r2SCAN+U gives monoclinic CoVO3 (Cc, no. 9) a density of 5.27 g/cm³ and an energy above competing phases of 57 meV/atom.
r2SCAN meta-GGA predicts that trigonal Cs2LiAlF6 (P-3m1, no. 164) has a density of 4.16 g/cm³, an energy above competing phases of -16 meV/atom and a cohesive energy of 4.64 eV/atom.
r2SCAN+rVV10 predicts that tetragonal ZrFe4P2 (P4_2/mnm, no. 136) has a density of 7.03 g/cm³, a cohesive energy of 5.32 eV/atom and a states at Fermi level of 0.56 per eV per atom.
r2SCAN meta-GGA gives hexagonal TiTaNi6 (P-6m2, no. 187) a density of 10.30 g/cm³, an energy above competing phases of 11 meV/atom, a cohesive energy of 5.46 eV/atom and a states at Fermi level of 0.43 per eV per atom.